When bulk CdTe (F-43m) in which 3.12% of the cadmium sites are occupied by lithium (impurity density 4.5×10²⁰ cm⁻³) (ordered neutral dopants, r2SCAN+rVV10 lattice parameters of the pristine host, spin-orbit coupling neglected) is calculated with DFT-r2SCAN (remark: not checked against measurements), the calculated band gap of the pristine host is 1.208 eV.

When the surface reaction RhCl(PF₃)₂(ads) → RhCl(PF₃)(ads) + PF₃(ads) on CO-covered Rh(111) (7.6 CO per nm²) (supercell area of 1.57 nm²) is calculated with harmonic transition-state theory on rev-vdW-DF2 (remark: this method missed its lab check on clean surfaces' barriers; the barrier may be too high, as the path starts above the reactants' lowest state; an earlier saddle may be higher; may be too fast, as any rise to the separated fragments isn't counted), the decadic logarithm of the forward rate coefficient in s⁻¹ at 200 °C is 8.0, the decadic logarithm of the forward rate coefficient in s⁻¹ at 300 °C is 8.8, the decadic logarithm of the forward rate coefficient in s⁻¹ at 400 °C is 9.3 and the common logarithm of the reaction probability per surface collision from the gas phase at 300 °C, layer blocking not included is 0.0.